r²SCAN ΔSCF on r²SCAN+rVV10 geometries gives a surface Cu atom (bonded to 9 Cu, and to S of the adsorbate; 0.1 Å above the adsorbate-free surface's top heavy atom; one of 4 alike) beside reacted Me2S2 (split into 2 × CH3S (on Cu)) on pristine Cu(111) (surface coverage 1.14 nm⁻²) (remark: its lab check passed, but had no case like this; other products may be lower) a core-level Cu 2p3/2 binding energy (from the Fermi level, calibrated to one measured line) of 932.77 eV, a core-level Cu 2p3/2 binding-energy shift (relative to the substrate's own line) of -0.03 eV, an initial-state part of the Cu 2p3/2 shift (relative to the substrate's own line) of 0.02 eV and a final-state (screening) part of the Cu 2p3/2 shift (relative to the substrate's own line) of -0.05 eV.